Simulation summary

Within SevenNet-l3i5 (machine-learned potential), Al3GaS3Se3 [R3] (remark: without LO-TO splitting) is found to have a highest Γ-point phonon frequency of 356 cm⁻¹.
Within r2SCAN, Au2ZnGeS4 [I-4] is found to have a formation energy per atom of -0.32 eV per atom.
silver bismuth sulfide (AgBi3S6) [P-1] (+1.6% axial strain in the [010] direction) was studied in PET-OMat-S (machine-learned potential) (remark: without LO-TO splitting), where its highest Γ-point phonon frequency equals 298 cm⁻¹.
Y3PdGa2 [P4/mmm] was studied in r2SCAN, where its mean atomic volume equals 22.3 Å3/atom.